the Hf-Ru-Al compound Hf2Ru3Al (space group P4/mmm) was studied in r2SCAN meta-GGA, where its interband ε_2 at 0.5 eV equals 21, its interband ε_2 at 0.75 eV equals 7.1, its interband ε_2 at 1 eV equals 6.4, its interband ε_2 at 1.25 eV equals 9.3, its interband ε_2 at 1.5 eV equals 14 and its interband ε_2 at 2 eV equals 15.

Tb2MgGe2 (terbium magnesium germanide) (space group P4/mbm) was studied in r2SCAN meta-GGA, where its interband ε_2 at 3 eV equals 15 and its interband ε_2 at 5 eV equals 9.5.

CaLa5Pt6 (space group Immm) was studied in r2SCAN meta-GGA, where its interband ε_2 at 3 eV equals 12 and its interband ε_2 at 5 eV equals 12.

Within r2SCAN meta-GGA, Mg4Ag5Au (space group C2/m) is found to have an interband ε_2 at 0.5 eV of 74, an interband ε_2 at 0.75 eV of 32, an interband ε_2 at 1 eV of 13, an interband ε_2 at 1.25 eV of 7.1, an interband ε_2 at 1.5 eV of 6.5 and an interband ε_2 at 2 eV of 11.

the Rh-Ga compound RhGa (space group P2_13) was studied in r2SCAN meta-GGA, where its interband ε_2 at 3 eV equals 14 and its interband ε_2 at 5 eV equals 6.8.

Within r2SCAN meta-GGA, YMgSi (yttrium magnesium silicide) (space group P-62m) is found to have an interband ε_2 at 3 eV of 18 and an interband ε_2 at 5 eV of 7.6.

Within r2SCAN meta-GGA, the Zn-In compound ZnIn (space group Pm-3m) is found to have an interband ε_2 at 3 eV of 0.98 and an interband ε_2 at 5 eV of 0.25.

BaMg4Si3 (space group P4/mmm) was studied in r2SCAN meta-GGA, where its interband ε_2 at 3 eV equals 23 and its interband ε_2 at 5 eV equals 6.3.